DFT results

GGA-PBEsol gives Cu₂CdSiTe₄ in Ama2 ([100]–[010] shear strain: +4.5%) an energy relative to the unstrained structure of 2.570 meV atom⁻¹ and a shear stress of 0.666 GPa. PET-MAD-S 1.6 (machine-learned potential) predicts that Pd₂As in Cmc2₁ ((001)-plane biaxial strain: -3.6%, cell clamped out of plane) has an energy relative to the unstrained structure of 40.22 meV atom⁻¹ and a mean in-plane normal stress in the tension-positive convention of -12.78 GPa. GFN1-xTB (tight binding) gives InAl₄As₄Sb in R3m ((0001)-plane biaxial strain: +1%, cell clamped out of plane) an energy relative to the unstrained structure of 1.975 meV atom⁻¹ and a mean in-plane normal stress in the tension-positive convention of 1.355 GPa. PET-MAD-S 1.6 (machine-learned potential) predicts that CaTcF₆ in R-3 ((0001)-plane biaxial strain: -3%, cell clamped out of plane) has an energy relative to the unstrained structure of 2.855 meV atom⁻¹ and a mean in-plane normal stress in the tension-positive convention of -0.202 GPa.